Computed values

hydrogen interstitial close to the amorphous HfO2/amorphous SiO2 interface, on the a-SiO2 side, 2.5 Å from interface 2, bonds: 1 O at charge +1, 1 Si at charge -1
functional: r2SCAN
remark: one site in one model; shallow levels aren't counted; includes a wider rearrangement of the stack
stable defect charge at E_F − E_V = 0, with E_V that of a-HfO2: 1 e
stable charge state at the CBM of amorphous HfO2: -1 e

vacant O site near the boundary between non-crystalline HfO2 and non-crystalline Al2O3, 5.1 Å deep in the a-Al2O3 layer measured from interface 2, bonded to 3 Al
functional: HSE06
remark: one site in one model; shallow levels aren't counted; a lower structure may be missing
stable defect charge at E_F − E_V = 0, with E_V that of a-HfO2: 2 e
stable charge state at the CBM of amorphous HfO2: 0.00 e